Simulation summary

We ran SCAN on W2MoSi3Ge3 [C2] (remark: doubtful: it includes the strain energy of another functional's geometry) and found that its mixing energy relative to W2MoSi6 and W2MoGe6 in the C222 structure is 26.86 meV/atom.